First-principles data

O_i near the a-SiO<sub>2</sub>/a-InGaZnO<sub>4</sub> interface, 4.7 Å from interface 1 inside amorphous InGaZnO<sub>4</sub>, coordinated by 1 Ga + 1 In + 1 O in the +2 charge state and by 2 Ga + 2 In in the -2 state; HISS (remark: one site in one model; a metastable level in HSE06; the defect moves or rebonds away from this site; its depth differs with its charge; the same calculation in HSE06 missed its lab check); defect level (+1/0) above E<sub>V</sub> of a-InGaZnO<sub>4</sub>: 1.20 eV
C replacing O, plus added F, near the interface of an amorphous HfO<sub>2</sub> layer on amorphous InGaZnO<sub>4</sub>, 3.1 Å deep in a-InGaZnO<sub>4</sub>, measured from interface 1; r2SCAN (remark: one site in one model; one charge is only metastable; includes a wider rearrangement of the stack; an unsure charge correction; the same calculation in HSE06 missed its lab check); defect level (+5/+3) above E<sub>V</sub> of a-InGaZnO<sub>4</sub>: 2.89 eV
near-interface C_O in an a-Al<sub>2</sub>O<sub>3</sub>/a-InGaZnO<sub>4</sub> stack, 6.9 Å deep in a-InGaZnO<sub>4</sub>, measured from interface 1; HSE06 (remark: one site in one model; a metastable level; the glass itself may hold the carrier; includes a wider rearrangement of the stack; an unsure charge correction; this method missed its lab check); defect level (+5/+4) above E<sub>V</sub> of a-InGaZnO<sub>4</sub>: 1.71 eV